| compound | space group | system | theory | remark | result |
|---|---|---|---|---|---|
| SiO$_2$ glass with six Si atoms per OH group (represented by Si$_{36}$O$_{75}$H$_6$) | - | reaction Si-OH + H2O → Si-OH + H2O of one molecule with one Si-OH bond, one representative site: d(Si–O) = 1.6 Å, ∠Si–O–H = 126°, attacked Si neighbors 4 O, leaving O neighbors 1 H + 1 Si | rev-vdW-DF2 on r2SCAN+rVV10 geometries | barely checked against measurements; the glass is a bond-switching model; other bonds change too; probably about 0.2 eV too low, to judge by coupled cluster on molecules; includes the molecule's move from another atom, where it may react more easily | barrier to reaction from the molecule's energetically most favourable state beside the bond 0.90 eV |
| zinc-blende GaP | F$\bar{4}$3m | interstitial silicon (Si$_{\mathrm{i}}$) | G0W0 from r2SCAN + r2SCAN relaxation energies | a lower state may be missing; the guest may have taken a host atom's site; not converged with the cell's size; not checked against measurements | (2+/0) transition level above the valence band 1.22 eV; acceptor ionization energy (0/-) 1.72 eV |
| the gas-phase dissociation CoCp(CO)⁺ → Co(CO) + Cp⁺ | - | - | ωB97M-V//ωB97X-D3(BJ) | not checked against measurements; unsure, as CCSD(T) disagrees; a ground state's spin is unsure; spin-contaminated | energy change on dissociation at 0 K 4.94 eV |
| clean TiN(100) surface | - | O atom (bonded to C, and to Ti of the surface) of intact adsorbed acetic acid, 0.86 nm⁻² coverage | r2SCAN ΔSCF on r2SCAN+rVV10 geometries | its lab check passed, but had no case like this | O 1s XPS peak position on a Fermi-referenced binding-energy scale calibrated with one measured line 532.73 eV |
| stack of SiO2 on the polar faces of 4H-SiC (model 4) | - | interface 2, the C face, (000-1), of 4H-SiC against SiO2 | HSE | one small model of the interface; this method missed its lab check | valence band offset (VBM of 4H-SiC less that of amorphous SiO2) 2.48 eV; conduction band offset (CBM of amorphous SiO2 less that of 4H-SiC) 1.85 eV |
| Al solute at a Σ7 (111) twist boundary in fcc Cu | - | solute concentration at the boundary of 1 atom/1.16 nm² | RPBE | the same calculation in r2SCAN missed its lab check | solute binding energy at the most stable site relative to a substitutional site in bulk Cu, negative if bound -0.05 eV |
| non-crystalline Ta$_2$O$_5$ with 4.7 surface OH groups per square nanometer | - | reaction [C2H5O]* + HfCl4 → Cl* + [C2H5O]HfCl3 at a full inhibitor layer of ethanol (bound by EtOH + OH* → C2H5O* + H2O; 4.7 per nm²), 1.27 nm² periodic slab model | ωB97M-V//r2SCAN+rVV10 | not checked against measurements; in the adsorbed product the ligand only bridges to the surface; one patch of a glass that a learned potential made; the slab has a lower form | E(adsorbed products) − E(separated reactants) -1.32 eV |
| non-crystalline InGaZnO$_4$ carrying 6.9 OH per nm² of surface | - | Si atom (bonded to 2 H and 2 I, and to O of the surface) of intact adsorbed SiH2I2, 0.86 nm⁻² coverage | PBEsol ΔSCF on r2SCAN+rVV10 geometries | its lab check passed, but had no case like this; one small patch, and a learned potential made the glass; the surface is metastable, as it has a lower form; at best metastable, as a reacted form is lower | silicon 2p3/2 ionisation energy referred to the adsorbate-free surface's vacuum level after calibration against a single measured line 106.84 eV |
| gas-phase reaction Ir(EtCp)(CO)2 → Ir(EtCp)(CO) + CO | - | - | rev-vdW-DF2//PBE0-D3(BJ) | not checked against measurements; a ground state's spin is unsure | molar enthalpy of reaction at 298 K 299.0 kJ mol⁻¹ |
| initially pristine α-MoO$_3$(010) after substitution of 2 F for each of 3.1 O atoms per nm² | - | in-plane supercell area: 1.29 nm2 | r2SCAN+rVV10 | a rebuilt layer, which a real surface needn't reach; from a provisional projection; the slab may be too thin | mean Mo–O back-bond ICOHP on the unmodified surface (bonds that stay intact, surface Mo later lifted and bonded to 3 added F) -2.73 eV; average ICOHP(Mo–O) after modification over the back bonds that remain intact for a lifted surface Mo bound to 3 added F -4.76 eV |
| Rh(111) with a terrace Cl coverage of 6.0 nm⁻² | - | etch step *RhCl2 + *Cl → RhCl3(g) (the Rh is an adatom, and takes Cl from the terrace), in-plane supercell area: 0.99 nm2 | RPBE//r2SCAN+rVV10 | not checked against measurements; another form of the site takes a further ligand with no barrier; its electronic state is in doubt; r2SCAN+rVV10's magnetism here may be an artefact; the open-shell product is less sure | overall activation energy with desorption included, taken as the largest climb from any state to a later one 1.35 eV |
| gas-phase dissociation SbH2(tBu)⁻ → SbH(tBu)⁻ + H | - | - | ωB97M-V//ωB97X-D3(BJ) | not checked against measurements; the ion is at best metastable | energy change on dissociation at 0 K 1.02 eV |
| outward hopping of N atoms at the Al$_3$Sc(111) surface with Al/Sc termination | - | surface coverage of 4.6 N atoms per nm², 4 per supercell, most weakly adsorbed atom going from its most favorable site no deeper than 2.15 Å to its most favorable surface site, the rest left on the surface | rev-vdW-DF2 + harmonic transition-state theory | not checked against measurements | decimal logarithm of the rate constant k in reciprocal seconds at 200 °C 5.4; decimal logarithm of the rate constant k in reciprocal seconds at 300 °C 6.7; decimal logarithm of the rate constant k in reciprocal seconds at 400 °C 7.7 |
| RuAl | Pm-3m | C trapped at a vacancy of Al, C next to 4 Ru and 1 Al | PBEsol on rescaled r2SCAN geometries | not checked against measurements; the lone vacancy reconstructs, with one Ru atom moved from its own site to a site of Al | E$_b$ of interstitial C to the vacancy (no ZPE, E$_b$ > 0 for attraction) 1.17 eV; energy released when the vacancy captures an interstitial C atom (positive if exothermic, with r²SCAN zero-point correction) 1.20 eV |
| monoclinic HfO$_2$ | P2$_1$/c | complex formed by a sulfur-for-oxygen substitution and interstitial hydrogen (S$_{\mathrm{O}}$–H$_{\mathrm{i}}$), charge +1, at a 3-fold site of O, C1 symmetry, local vibrational mode: the highest of 2, mainly a stretch of O-H | r²SCAN | the neighbours' giving way would lower it by roughly 2% | anharmonic fundamental wavenumber without mode coupling 3366 1/cm; anharmonic wavenumber of the first overtone 6534 1/cm; anharmonic fundamental frequency with H replaced by D 2485 1/cm; frequency ratio r = ω_H/ω$_D$ including anharmonicity 1.355; (ν$_{anh}$ − ν$_{harm}$)/ν$_{harm}$ -5.4 % |
| polar orthorhombic (Pca21) HfO2 with Ce on 6.25% of the cation sites | - | (001) film at -3% biaxial strain, one quasi-random Hf30Ce2O64 cell, lowest unconstrained path found for polarization reversal in 32 formula units | r2SCAN+rVV10 | - | volume per cation at the transition state 32.29 Å3; calculated band gap E$_g$ (at the transition state) 2.45 eV |